DFT results

formula & space group & method & result & experimental value \\
\hline
BrClF4Rb2Te & P-1, #2 & r²SCAN & density 3.63 g/cm^3; E_compound − E_competing phases 26 meV per atom; cohesive energy 3.32 eV/atom & - \\
AgAsO3 & P6322 & r²SCAN & density 6.43 g/cm^3; E_compound − E_competing phases -26 meV per atom; cohesive energy 3.81 eV/atom & - \\
SrLaCuGaO5 & Cm & r²SCAN & density 5.99 g/cm^3; E_compound − E_competing phases 10 meV per atom; cohesive energy 5.47 eV/atom & - \\
gadolinium zirconate (Gd2Zr2O7) & Pmm2, #25 & r²SCAN & density 6.88 g/cm^3; cohesive energy 7.33 eV/atom & - \\
strontium scandate (SrSc2O4) & Cmcm, #63 & r²SCAN & density 4.56 g/cm^3; E_compound − E_competing phases 32 meV per atom; cohesive energy 6.63 eV/atom & SrSc2O4 (Pnma): density 4.59 g/cm³ \\
copper metavanadate (CuV2O6) & P-1, #2 & r²SCAN+U & density 3.93 g/cm^3; E_compound − E_competing phases -6 meV per atom & - \\
B16Cu16PdS16Se15 & P1, #1 & r²SCANh & density 5.05 g/cm^3 & - \\
Ba3Pd2Te & Pmmn, #59 & r²SCAN+rVV10 & density 5.97 g/cm^3; E_compound − E_competing phases 79 meV per atom; cohesive energy 4.01 eV/atom; N(E_F) 0.07 per eV per atom & - \\
NaAgAl2F8 & Amm2 & r²SCAN & density 3.80 g/cm^3; E_compound − E_competing phases 15 meV per atom; cohesive energy 4.80 eV/atom & - \\
lithium hexaboride (LiB6) & Cmmm, #65 & r²SCAN & density 2.30 g/cm^3; E_compound − E_competing phases -15 meV per atom & - \\
Er2La4O9 & C2/m, #12 & HSEsol & density 7.49 g/cm^3; E_compound − E_competing phases 29 meV per atom & - \\
SrMo2(PO4)3 & P-1 & r²SCAN+U & density 3.80 g/cm^3; E_compound − E_competing phases -3 meV per atom & - \\
La2Ni3 & Cmce, #64 & r²SCAN & density 7.95 g/cm^3; E_compound − E_competing phases 3 meV per atom; cohesive energy 4.63 eV/atom; N(E_F) 0.84 per eV per atom & - \\
PoSb4Te2 & R-3m, #166 & r²SCAN+D4 & density 6.95 g/cm^3; N(E_F) 0.039 per eV per atom & - \\
B2CsGa2KO7 & C2221, #20 & r²SCAN & density 3.19 g/cm^3; E_compound − E_competing phases 43 meV per atom; cohesive energy 5.32 eV/atom & - \\
C5Hf2Nb4Ti & P-1, #2 & r²SCAN & density 8.77 g/cm^3; E_compound − E_competing phases 55 meV per atom; cohesive energy 7.54 eV/atom; N(E_F) 0.48 per eV per atom & - \\
Rb2B10O14(OH)4·H2O & P-1 & r²SCAN & density 2.45 g/cm^3; E_compound − E_competing phases -2 meV per atom; cohesive energy 5.78 eV/atom & - \\
AlCa2N4Zr3 & P63/mmc, #194 & r²SCAN & density 4.82 g/cm^3; E_compound − E_competing phases 95 meV per atom; cohesive energy 5.85 eV/atom; N(E_F) 0.36 per eV per atom & - \\
Pd4Sb3Sn & Imm2, #44 & r²SCAN & density 9.24 g/cm^3; E_compound − E_competing phases -3 meV per atom; cohesive energy 3.87 eV/atom; N(E_F) 0.36 per eV per atom & - \\
Sc5SbSe5 & C2/m & r²SCAN & density 4.87 g/cm^3; E_compound − E_competing phases 38 meV per atom; cohesive energy 4.97 eV/atom; N(E_F) 0.37 per eV per atom & - \\
CsLa6Ta11WO40 & P-1 & r²SCAN & density 6.25 g/cm^3; E_compound − E_competing phases 127 meV per atom; cohesive energy 7.14 eV/atom & - \\
perovskite calcium ferrate(IV) & Pnma, #62 & r²SCAN+U & density 4.46 g/cm^3; E_compound − E_competing phases -18 meV per atom; N(E_F) 0.06 per eV per atom & - \\
AlLiMg2N4Sr2 & P1, #1 & r²SCAN & density 3.86 g/cm^3; E_compound − E_competing phases 30 meV per atom; cohesive energy 4.10 eV/atom & - \\
Pt2SbTe3 & P-3m1, #164 & DFT-LDA & density 10.53 g/cm^3; E_compound − E_competing phases 35 meV per atom; N(E_F) 0.34 per eV per atom & - \\
Se3Zr2 & Fddd, #70 & r²SCAN+rVV10 & density 6.09 g/cm^3; cohesive energy 5.60 eV/atom; N(E_F) 0.489 per eV per atom & - \\
Sc8Ag4Ga3Sn & Pm-3m & r²SCAN & density 5.85 g/cm^3; E_compound − E_competing phases 36 meV per atom; cohesive energy 3.96 eV/atom; N(E_F) 0.68 per eV per atom & - \\
FMgPS3 & R-3, #148 & r²SCAN+rVV10 & density 2.29 g/cm^3; E_compound − E_competing phases 198 meV per atom; cohesive energy 3.79 eV/atom & - \\
As2Au31NiP28PbSb2Tl15 & Pm, #6 & DFT-LDA & density 10.79 g/cm^3; E_compound − E_competing phases 39 meV per atom; N(E_F) 0.30 per eV per atom & - \\
Fe2GeO5 & Pnma & GGA-PBEsol & density 4.48 g/cm^3; E_compound − E_competing phases 101 meV per atom & - \\
CuNiSnZn & F-43m, #216 & r²SCAN & density 9.06 g/cm^3; E_compound − E_competing phases 138 meV per atom; cohesive energy 3.34 eV/atom; N(E_F) 0.24 per eV per atom & - \\
BeTe2Zn & Pmc21, #26 & r²SCAN & density 5.36 g/cm^3; E_compound − E_competing phases 19 meV per atom; cohesive energy 2.95 eV/atom & - \\
In2KNaTe4 & P4/mcc, #124 & r²SCAN+rVV10 & density 5.16 g/cm^3; cohesive energy 2.98 eV/atom & - \\